First-principles data

PBEsol+D3(BJ) predicts that the point defect V_As^{×} (3-fold site) in Ba2MgAl2As4 [C2/m, No. 12] (36-atom cell, chemical potentials of the pure elements) (remark: doubtful: it includes the strain energy of another functional's geometry) has a formation energy of 3.23 eV.
As measured, Zn3P2 (P42/nmc) has a band gap of 1.5 eV (tetragonal, direct). AK13 gives α-Zn3P2 [P42/nmc] a theoretical widest gap near the Fermi level of 0.884 eV and a theoretical gap between filled and empty levels of 0.884 eV.
DFT-LDA gives the point defect In_Ge^{×} in Sr3AuIn3Ge2 [P31m, No. 157] (27-atom cell, chemical potentials of the pure elements) (remark: doubtful: it includes the strain energy of another functional's geometry) a formation energy of 0.54 eV.
r2SCAN+rVV10+SOC predicts that Sn substituting for Tl (8-fold site) in Pd3Tl2S2 [R-3m] (1 in 8) has a density of states within about 0.4 eV of the Fermi level of 0.480 states/eV per atom.
SevenNet-l3i5 (machine-learned potential) predicts that AuCu4Mg4 [I4/mmm] has a shear modulus (Hill average) of 22.08 GPa, a Young's modulus (Hill average) of 60.57 GPa, an elastic constant C11 of 97.07 GPa, an elastic constant C12 of 58.19 GPa, an elastic constant C13 of 76.75 GPa and an elastic constant C33 of 98.01 GPa.
vdW-DF2 gives a 2D form of CoSb2O3Br2 (remark: not the ground state) an ionization energy of 5.86 eV.
r2SCAN meta-GGA gives Fe substituting for Zr (8-fold site) in Mn5Si3-type Zr5Si3 [P63/mcm] (1 in 20) a lattice constant a of 7.955 Å, a lattice constant c of 5.537 Å, a mean distance from the doped site to its 8 nearest neighbours of 2.757 Å and a change in volume per atom of -1.649 %.
DFT-LDA predicts that KRhSe2 [P-3m1, No. 164] has a hole mass (harmonic mean over directions) of 1.333 m_e.
WC gives the point defect Zn_i^{×} in ZnNi2Se4 [I4_1/amd, No. 141] (calculated in a cell of 28 atoms) (remark: doubtful: a label or description may not fit the structure that was computed) a density of states within about 0.4 eV of the Fermi level of 0.622 states/eV per atom.
HSE06 hybrid DFT gives the (100) surface of NbSi2C3 [Imm2] (9.4 Å film) (remark: doubtful: it includes the strain energy of another functional's geometry) a surface energy of 1.94 J/m2.
r2SCAN meta-GGA gives MgCuSb (10-10) [P6_3mc, No. 186] (15.0 Å thick film) a mean distance to the nearest neighbour of 2.624 Å, a distance between the film's outermost nuclei of 14.09 Å and a shortest distance between two atoms of 2.495 Å.
DFT-LDA gives the (001) surface of NaSO4 [P-1] (11.5 Å film) an electron affinity of 2.95 eV.
PET-OMat-S (machine-learned potential) predicts that TaTe5 [Cmcm, No. 63] (remark: doubtful: it includes the strain energy of another functional's geometry) has a formation energy of -0.17 eV/atom.
r2SCAN+rVV10 predicts that wurtsalt ZnZrN2 (11-20) [P3m1, No. 156] (9.8 Å thick film) has an ionization energy of 4.52 eV.
In the lab, MnCo2Si (Fm-3m) shows an ordered moment of 3.6 μB (L21, for Mn). HSE12s gives Heusler MnCo2Si [Fm-3m] a density of states within about 0.4 eV of the Fermi level of 0.538 states/eV per atom, a spin polarisation near the Fermi level of -53.45 % and a largest spin moment on one atom of 3.746 μB.
HSE06 hybrid DFT gives the point defect N_i^{×} in Hf2AgZn2 [P4/mbm, No. 127] (calculated in a cell of 30 atoms) a density of states within about 0.4 eV of the Fermi level of 0.403 states/eV per atom.
PET-OMAD-S (machine-learned potential) predicts that SrMg2As2 (10-11) [P-3m1, No. 164] (10.1 Å thick film) has a surface energy of 0.51 J/m2.
r2SCAN meta-GGA predicts that FeZn2 [I4_1/amd, No. 141] has a volume of 13.0 Å³/atom.
HISS predicts that Sc2TeS (11-20) [P6_3/mmc, No. 194] (7.6 Å thick film) has a density of states within about 0.4 eV of the Fermi level of 0.365 states/eV per atom.
r2SCAN meta-GGA predicts that Rh8InGaAl6 [I4/mmm, No. 139] has a density of states within about 0.4 eV of the Fermi level of 0.351 states/eV per atom and an energy of mixing from Rh4GaAl3 and Rh4InAl3 in the P4/mmm structure of 3.852 meV/atom.
HSE06 hybrid DFT predicts that the (100) surface of Na4InBr5 [I4/m] (19.2 Å film) has a theoretical smallest direct gap of 3.278 eV.
HISS gives ZnInNO (100) [Pca2_1, No. 29] (11.7 Å thick film) a theoretical smallest direct gap of 2.131 eV.
MACE-MPA-0 (machine-learned potential) gives ThFe2Ge2 [I4/mmm, No. 139] a volume of 16.8 Å³/atom.
BEEF-vdW gives the point defect Ge_Au^{×} (next to 10 Au and 2 Ge) in Au8Ge [I4/mmm, No. 139] (Ge-rich limit, 27-atom supercell) (remark: doubtful: it includes the strain energy of another functional's geometry) a formation energy of 0.51 eV.
BEEF-vdW gives the point defect V_S^{×} (site 3 of 4) in Cd4ZnS4Te [Imm2, No. 44] (30-atom cell, chemical potentials of the pure elements) (remark: doubtful: it includes the strain energy of another functional's geometry) a formation energy of 2.39 eV.
optB88-vdW predicts that the point defect Ta_Ge in tetragonal germanium dioxide (1 in every 8 substituted) (remark: doubtful: the moment doesn't fit the electron count, so bands are partly filled on this k-mesh) has a net spin moment of the cell of 0.807 μB and a largest spin moment on one atom of 0.516 μB.
DFT (PBEsol) predicts that Rb4HfTe4 (110) [I-42m, No. 121] (10.5 Å thick film) has a surface energy of 0.20 J/m2.
WC predicts that TaCo (110) [Cmcm, No. 63] (12.7 Å thick film) has a work function of 3.74 eV.
r2SCAN+rVV10 predicts that SrAu2ZnSn [I-4m2, No. 119] has a density of states within about 0.4 eV of the Fermi level of 0.427 states/eV per atom.
DFT (PBEsol) gives RhPtNi2 (110) [P4mm, No. 99] (5.7 Å thick film) a theoretical band gap of 0.00 eV.
vdW-DF predicts that MgCoO3 (0001) [R-3, No. 148] (18.0 Å thick film) has a net magnetic moment of 0.20 μB/atom.
r2SCAN+D3(BJ)-ATM predicts that a neutral Sc vacancy in Sc2PdGa3 [P63/mmc] (36-atom cell, from the pure elements) (remark: doubtful: it includes the strain energy of another functional's geometry) has a formation energy of 1.94 eV.